formula, space group, theory, calculated energy band gap [eV]
ScInAl₂N₄, "C2/m, No. 12", WC, 1.92